Computed values

Q: What does r2SCAN meta-GGA give for an O atom (neighbours Ga at 1.87 Å (which has 5 O), In at 2.10 Å (5 O), In at 2.12 Å (4 O); 2.5 Å from the defect) at an O vacancy holding two H (charge 0; as two H on metals; the missing O was bonded to 3 In and 1 Zn; nearest metals Zn at 1.9 Å, In at 2.2 Å, In at 2.2 Å, In at 2.3 Å and Ga at 3.1 Å) in amorphous InGaZnO4 cooled from the melt at 3 K/ps (remark: not checked against measurements; a learned potential made the glass; with the core hole its sign may differ)?
A: The initial-state O 1s binding-energy shift (relative to its element's mean in the defect-free film) is -0.04 eV and the initial-state O 1s binding-energy shift (relative to the same atom without the defect) is 0.57 eV.

Q: What does r2SCAN meta-GGA give for an O atom (bonded to 1 In, 1 Ga and 1 Zn; 3.27 Å from the defect) at interstitial H (charge -1; as H on metal; nearest metals Zn at 1.6 Å, Ga at 1.8 Å, In at 3.0 Å, In at 3.2 Å and Zn at 3.3 Å) in a-In–Ga–Zn–O with cation ratio In:Ga:Zn = 2:1:1 (remark: not checked against measurements; a learned potential made the glass; usually not the lowest form at this charge; without the cell's charged background, about 0.2 eV higher per unit of positive charge; with the core hole its sign may differ)?
A: The initial-state O 1s binding-energy shift (relative to its element's mean in the defect-free film) is -0.06 eV and the initial-state O 1s binding-energy shift (relative to the same atom without the defect) is -0.21 eV.

Q: What does r2SCAN meta-GGA give for an O atom (bonded to 2 In and 2 Zn; 2.57 Å from the defect) at an O vacancy holding one H (charge -1; as H on metal; the missing O was bonded to 1 In and 3 Zn; nearest metals Zn at 1.8 Å, Zn at 2.1 Å, In at 2.2 Å, Zn at 2.4 Å and Zn at 3.3 Å) in amorphous In-Zn oxide (In:Zn = 1:1) (remark: not checked against measurements; a learned potential made the glass; it may ionize in a larger cell; metals trap two of the electrons, and in HSE06 such forms are almost never as stable as charge +1; without the cell's charged background, about 0.2 eV higher per unit of positive charge; with the core hole its sign may differ)?
A: The initial-state O 1s binding-energy shift (relative to its element's mean in the defect-free film) is 0.01 eV and the initial-state O 1s binding-energy shift (relative to the same atom without the defect) is 0.01 eV.